First-principles data

compound & case & theory & remark & optical effective mass of the electrons [m_e] & unscreened plasma energy [eV] \\
\hline
hexagonal SiC (4H, P6₃mc) with 3.0×10²¹ P atoms/cm³ occupying 6.25% of the Si positions & periodically repeated neutral dopants, k site coordinated by 4 C, r2SCAN lattice constants of the pristine host, site symmetry 3m, no SOC & HSE06 on r2SCAN geometries & this method missed its lab check; another form is close in energy, and other methods may prefer it & 0.489 & 2.92 \\